{"compound": "Si(110) surface with its remaining dangling bonds terminated by H", "system": "reaction SiH3CH3(g) → SiH2CH3* + H* (dissociative adsorption) at two bonded surface atoms (bare Si and bare Si), cell cross-section 1.25 nm² parallel to the surface", "method": "transition-state theory on HSE06-D3(BJ)//r²SCAN+rVV10 with a CCSD(T) cluster correction", "remark": "r2SCAN+rVV10 missed its lab check on barriers", "log10 r (r in s⁻¹ per free site), from the gas phase at 1 Torr and 400 °C": 0.8, "log10 r (r in s⁻¹ per free site), from the gas phase at 1 Torr and 600 °C": 1.0, "log10 r (r in s⁻¹ per free site), from the gas phase at 1 Torr and 800 °C": 1.1, "log10 r (r in s⁻¹ per free site), from the gas phase at 1 Torr and 1000 °C": 1.3, "log10 of the rate constant in s⁻¹ from the adsorbed state at 400 °C": 8.7, "log10 of the rate constant in s⁻¹ from the adsorbed state at 600 °C": 9.5}
{"compound": "α-cristobalite SiO₂(101) with 4.9 Q3 silanols (single Si-OH) per nm²", "system": "reaction O-SiMe2(NMe2)* + H → O-SiMe(NMe2)* + CH4 (ligand's removal by a hydrogen atom; following O-H* + SiMe2(NMe2)2 → O-SiMe2(NMe2)* + HNMe2; the grafted Si is bonded to one O of the surface), cell cross-section 1.63 nm² parallel to the surface", "method": "transition-state theory on RPBE//r²SCAN+rVV10", "remark": "not checked against measurements", "log10 r (r in s⁻¹ per free site), from the gas phase at 1 Torr and 100 °C": -9.8, "log10 r (r in s⁻¹ per free site), from the gas phase at 1 Torr and 200 °C": -6.6, "log10 r (r in s⁻¹ per free site), from the gas phase at 1 Torr and 300 °C": -4.5, "log10 r (r in s⁻¹ per free site), from the gas phase at 1 Torr and 400 °C": -3.1}